Computed values

Task: estimate the HSE06 result for CaLaZn(PO4)F4 (I-4).
Answer: theoretical smallest direct gap 6.44 eV

Task: estimate the r2SCAN result for LiCr4N5 (I4/m).
Answer: theoretical density 5.53 g/cc, energy relative to competing phases 66 meV atom⁻¹, atomisation energy per atom 4.69 eV per atom and DOS(EF) 0.41 per eV per atom

Q: What does r2SCAN+rVV10 give for CuHg2AlTe4 (Pmn21)?
A: The V/N is 31 Å3/atom.

Task: estimate the r2SCAN+rVV10 result for K6Tl2TaNbO6F6 (Amm2).
Answer: theoretical smallest direct gap 2.51 eV

Task: estimate the r2SCAN result for Bi4Si3S12 (I-43d).
Answer: magnetic moment 0.0 Bohr magnetons per atom

Task: estimate the RPBE result for the (11-22) surface of Mn5Si3B (P-62m).
Answer: DFT-RPBE adsorption energy E_ads of O -1.35 eV, DFT-RPBE adsorption energy E_ads of C 1.85 eV and difference in energy of adsorption (C minus O) at the GGA-RPBE level 3.20 eV

Task: estimate the r2SCAN result for CeSc2In9(BO3)12 (P-3) (remark: the magnetic order is undecided).
Answer: max. atomic moment 0.96 Bohr magnetons, saturation magnetization 0.02 T and energy advantage of parallel spin alignment over the best alternative arrangement 0.0 meV per magnetic atom

Q: What does r2SCAN give for the (10-10) surface of MgZrAs2 (P63mc)?
A: The vacuum work function is 4.7 eV.

Task: estimate the an optimally tuned hybrid (PBE-based) result for Li3Cu(SO4)2·2H2O (P1).
Answer: tuned short-range exact-exchange mixing parameter 37.7 % and spread of the WF selected for tuning 1.59 Å²

Task: estimate the r2SCAN result for Ti10O19 (P-1).
Answer: V/N 11 Å3/atom

Task: estimate the a hydrogen-like model (on r2SCAN+rVV10's band mass) result for a H_{i} center in Cu2HgGeTeSe3 (Cm) (remark: a hydrogen-like estimate).
Answer: depth of the defect donor level from the conduction band edge (HSE06 hybrid functional) 0.00 eV and deepest defect level from the nearest band edge (HSE06) 0.00 eV

Task: estimate the r2SCAN+rVV10 result for the (110) face of La5ON4 (I4/m).
Answer: surface formation energy 1.1 J/m²

Q: What does r2SCAN give for Na3Ru4O12 (R-3)?
A: The ⟨γ⟩_Wulff is 0.47 J/m², the Wulff area ratio A_{hkl}/A_total for the dominant form is 28 %, the degree of flatness of the equilibrium particle shape is 1.72, the elongation of the equilibrium crystal shape is 1, the ECS sphericity is 0.90 and the formation energy at a particle size of 5 nm is -1.238 eV per atom.

Q: What does r2SCAN give for CsZr6C4Sb3 (R-3m) (remark: the magnetic order is undecided)?
A: The magnetic moment is 0.1 Bohr magnetons per atom.

Q: What does r2SCAN give for Li13Nb16O32 (P-3m1)?
A: The theoretical density is 5.62 g/cc, the energy relative to competing phases is 44 meV atom⁻¹, the atomisation energy per atom is 6.10 eV per atom and the DOS(EF) is 0.14 per eV per atom.

Task: estimate the HSEsol result for GdAg4Ir3(SO4)8 (C2/m).
Answer: V/N 13 Å3/atom

Q: What does r2SCAN give for the (110) face of Zr3Ta2Ga3C (P4/mmm)?
A: The surface formation energy is 1.5 J/m².

Q: What does r2SCAN give for a neutral N vacancy in Zr2AlN (Pmmn)?
A: The change in net magnetic moment per vacancy is 0.00 Bohr magnetons.

Q: What does r2SCANh give for Ta7V7MoPoO40 (Cm)?
A: The theoretical band-gap energy is 3.3 eV.

Task: estimate the G₀W₀@r2SCAN result for Ga2Al2Ge4TeSe3 (R3m) (start: r²SCAN).
Answer: minimum direct gap from r²SCAN-based G₀W₀ 1.38 eV and Eg,dir − Eg (G0W0 on r2SCAN) 0.00 eV

Task: estimate the r2SCAN result for the (101) face of Y4Ga2O9 (P21/c).
Answer: surface formation energy 0.9 J/m²

Task: estimate the r2SCAN result for Sr4ThC9 (Im-3m).
Answer: theoretical band-gap energy 0.4 eV

Task: estimate the r2SCAN result for Ga4Sb2O9 (Pbam).
Answer: B0 108 GPa

Q: What does G₀W₀@r2SCAN give for Ba3TeS2 (P-3m1)?
A: The one-shot GW band gap is 3.02 eV.